Calculated properties

formula  space group  system  theory  remark  result
ordered CuAlSe1.5Te0.5  C2, No. 5  -  PET-OMat-S (machine-learned potential)  -  bulk elastic modulus 59 GPa
Y4Ru2Ag  R-3m, No. 166  -  PET-OMat-S (machine-learned potential)  -  volume per atom 23.4 Å^3/atom
NaCoF3  Cmcm  (110) surface, 11.4 Å film  DFT-HSE06  -  surface formation energy 0.63 J/m2
ordered In0.5Al0.5As0.25Sb0.75  P-4m2, No. 115  neutral antimony-on-indium antisite defect (Sb_In), cell size N_atoms = 32  SCAN+rVV10  -  M_tot per cell 0.066 μ_B; max. atomic spin moment m_s 0.007 μ_B
NaAuC2  P4/mmm  Ag substituting for Au, 1 in 16  DFT-HSE06  -  calculated largest spacing between adjacent energy levels near the Fermi level 2.024 eV; calculated highest occupied to lowest unoccupied eigenvalue gap 2.024 eV
Fe2Ga2S5  -  indium dopant on an iron site (In_Fe) in a sheet, on 1 of 8 sublattice sites  TM  not the ground state; doubtful  work function 4.33 eV
ZrAuIn  P63mc, No. 186  -  DFT-HSE06  -  calculated energy band gap 0.00 eV
Mg8YAg4  C2/m  neutral Mg vacancy (14-fold site), 26-atom cell  DFT-HSE06  -  mean density of states in a window of roughly ±0.4 eV centred on E_F 0.419 states/eV per atom
Ba4Ni  Fdd2  neutral Ba vacancy (14-fold site), 30-atom cell, Ni-rich  r2SCAN+rVV10  doubtful: it includes the strain energy of another functional's geometry  energy of formation 1.99 eV
NbIr  Pmma, No. 51  titanium dopant on a niobium site (Ti_Nb) (site 2 of 2), on 1 of 12 sublattice sites  DFT-r2SCAN  -  substitution energy -0.43 eV
In2GeS  I-42d, No. 122  -  sX-LDA  -  calculated energy band gap 0.19 eV
Hf2GaN(11-20) surface  R3m, No. 160  6.3 Å thin film  DFT-HSE06  -  calculated energy band gap 0.00 eV
ScAl2GaO6  R3, No. 146  -  SevenNet-0 (machine-learned potential)  -  heat of formation -2.84 eV per atom
CuInSiTe4  I-4  Zn substituting for Cu, 1 in 5  DFT-HSE06  doubtful: it includes the strain energy of another functional's geometry  substitution energy 0.58 eV
V2W3N5  P-6m2, No. 187  tin dopant on a vanadium site (Sn_V), on 1 of 8 sublattice sites  rev-vdW-DF2  doubtful: the cells may differ in a second way, such as a distortion that only some of them made, so their differences needn't come from the stated change  mean density of states in a window of roughly ±0.4 eV centred on E_F 0.408 states/eV per atom
Ir2PtCuAl8  P422  -  DFT (LDA)  -  mean density of states in a window of roughly ±0.4 eV centred on E_F 0.423 states/eV per atom
PdAu2Al6(100) surface  Immm, No. 71  8.5 Å thin film  DFT-r2SCAN  -  work function 4.47 eV
CaAg2Si2  I4/mmm  -  AM05  -  mean density of states in a window of roughly ±0.4 eV centred on E_F 0.291 states/eV per atom
Ca4ZnSn2  R-3m, No. 166  neutral tin-on-zinc antisite defect (Sn_Zn), 28-atom cell, μ_i = μ_i(pure element)  r2SCAN+rVV10  -  energy of formation 0.19 eV
Ag2Au7Cu  Pm, No. 6  -  DFT-r2SCAN  -  volume per atom 16.9 Å^3/atom
La4B2O5  C2/m, No. 12  -  TPSS  doubtful: it includes the strain energy of another functional's geometry  heat of formation -2.40 eV per atom
TiCo6Si6  P6/mmm  -  MACE-MPA-0 (machine-learned potential)  -  volume per atom 11.9 Å^3/atom
KCuTe  P-6m2, No. 187  -  DFT-HSE06  -  heat of formation -0.75 eV per atom
Na2Li2RuO4  C2/m  Pt substituting for Li, 1 in 6  DFT (LDA)  not the ground state; doubtful: the moment doesn't fit the electron count, so bands are partly filled on this k-mesh  M_tot per cell 6.705 μ_B; max. atomic spin moment m_s 1.434 μ_B
Ga2Al4P3Sb3  Pm, No. 6  neutral interstitial copper atom (Cu_i), 48-atom cell, μ_i = μ_i(pure element)  DFT-HSE06  doubtful: it includes the strain energy of another functional's geometry  energy of formation 1.78 eV
Ta3B2(101) surface  P4/mbm, No. 127  8.7 Å thin film  DFT-r2SCAN  -  mean distance to the closest neighbouring atom 2.185 Å; extent of the slab's atomic coordinates along the surface normal 7.904 Å; shortest interatomic distance 1.821 Å
Sc8RuCu2  C2/m, No. 12  -  PET-OMAD-S (machine-learned potential)  -  volume per atom 19.5 Å^3/atom
Bi2SSe2(010) surface  Pnma, No. 62  4.1 Å thin film  DFT-HSE06  -  IP 6.29 eV
Li3ClI2(100) surface  Imm2, No. 44  6.4 Å thin film  DFT-r2SCAN  -  IP 6.67 eV
Ti3Co5  Pbam  neutral Ti vacancy (10-fold site), 32-atom cell  DFT-PBEsol  -  mean density of states in a window of roughly ±0.4 eV centred on E_F 0.963 states/eV per atom; DOS spin polarization near E_F -14.57 %; max. atomic spin moment m_s 1.470 μ_B
ScZr3N  Pm-3m, No. 221  neutral scandium monovacancy (V_Sc), cell size N_atoms = 35  DFT-r2SCAN  -  mean density of states in a window of roughly ±0.4 eV centred on E_F 0.828 states/eV per atom
NaLi2MoO3F3  R3  -  vdW-DF3-opt1  -  volume per atom 11.1 Å^3/atom